Q: What does ωB97X-D3(BJ) give for gaseous HfCpH2 (name: (cyclopentadienyl)dihydridohafnium)?
A: The Hirshfeld Nα − Nβ for each terminal H on the central Hf is 0.01.